Simulation summary

With TPSSh, we obtain for Pb4MnSe2Te3 (space group No. 107) (remark: not the ground state) a highest spin magnetic moment among all atomic sites of 4.512 Bohr magnetons.
Calculations on Ti2Co3Mg2 (space group No. 160) with PBEsol+DMFT yield a largest screened d-shell local moment in the paramagnetic phase of 0.826 Bohr magnetons, a largest instantaneous d-shell magnetic moment of 1.696 Bohr magnetons and a m*/m_band of 1.805.
With MGGAC, we obtain for WHf2Se3Te3 (space group No. 8) (P = 4 GPa) an average DOS within approximately ±0.2 eV of the Fermi level of 0.413 states/eV per atom.
With PBEsol+SOC, we obtain for LiNi2 (space group No. 74) a magnetic moment per atom of 0.26 μB per atom.
With DFT-PBEsol, we obtain for Ti4InGaC2 (space group No. 166) a formation energy of -0.77 eV atom⁻¹.
Calculations on Ca4N2Se (space group No. 63) (P = 15 GPa) with DFT-PBEsol yield a volume per atom of 16.5 A^3/atom.
With HSEsol, we obtain for CdSnBi2 (space group No. 225) a computed band gap of 0.00 eV.
Calculations on CsAlAsH (space group No. 156) (biaxial ε_∥ = +0.8%, (0001) plane) with PET-OMat-S+D3(BJ) (machine-learned potential) yield a strain energy of 0.786 meV/atom and a mean biaxial stress (tension positive) of 0.630 GPa.
Calculations on TiTaRu3Al3 (space group No. 25) with DFT-r2SCAN yield a formation energy of -0.47 eV atom⁻¹.
With rev-vdW-DF2, we obtain for Al2IBr (space group No. 12) a mean radius of the first coordination shell around the aluminum site of 2.566 Å.
With DFT-HSE06, we obtain for ScAlGe (space group Cmcm) (remark: doubtful: it includes the strain energy of another functional's geometry) a formation energy of -0.66 eV atom⁻¹.
With DFT-HSE06, we obtain for ZrTi5AlP2 (space group Amm2) (on the lattice of ZrTi5AlAs2) a computed band gap of 0.00 eV.